First-principles data

FrAgH2 (Fd-3m) | DFT-HSE06 | calculated minimum direct band gap: 3.40 eV | calculated band gap including spin-orbit coupling: 3.31 eV | calculated direct band gap with SOC: 3.39 eV
NaVO2(IO3)2·H2O (P21) | r2SCAN+rVV10 | effective mass of electrons in the layer plane: 6.7 mₑ | electron effective mass for density of states calculations: 9.7 mₑ | CB effective density of states at room temperature: 7.6e+20 cm⁻³ | E_CB2 − E_CB1: 0.00 eV | hole effective mass: 11 mₑ | hole mass m_h along the layers: 10 mₑ
tetragonal Ir₃PdSb₄Sr₂ (P-4m2) | DFT-r2SCAN | mean atoms-in-molecules (AIM) basin volume for Sr: 18.6 Å³ | mean atoms-in-molecules (AIM) basin volume for Ir: 25.5 Å³ | mean atoms-in-molecules (AIM) basin volume for Pd: 21.1 Å³ | mean atoms-in-molecules (AIM) basin volume for Sb: 22.5 Å³
cubic IrNi₄Sc (F-43m) | DFT-r2SCAN | site-projected magnetic moment of Sc: -0.14 Bohr magnetons | site-projected magnetic moment of Ni: 0.60 Bohr magnetons | site-projected magnetic moment of Ir: 0.44 Bohr magnetons